First-principles data

When GeC2N4 (Pn-3m) (on the lattice of SiC2N4) is calculated with HSE06+BSE, the binding energy of the lowest direct exciton is 1.876 eV, the energy of the lowest bright exciton is 4.281 eV and the refractive index at 589 nm with excitons is 1.674.
In experiments on unstrained BN (hexagonal, P63/mmc), the exciton binding energy is 130 meV. In experiments on unstrained BN (zincblende, F-43m), the refractive index is 2.117 (visible range). We ran HSE06+BSE on w-BN (P6₃mc) (ε_[112̄0] = +1.2%, uniaxial) and found that its binding energy of the lowest direct exciton is 0.561 eV and its refractive index at 589 nm with excitons is 2.204.